First-principles data

We ran r²SCAN ΔSCF on r²SCAN+rVV10 geometries on a C atom (in C6MoO5; bonded to O and Mo; one of 5 alike) of reacted Mo(CO)6 (split into C6MoO5 (on Al) and O (on Al)) on bare Al(111) (coverage 0.91 per nm²) (remark: its lab check passed, but had no case like this; other products may be lower) and found that its C 1s binding energy (referenced to the Fermi level, calibrated to one measured line) is 286.13 eV.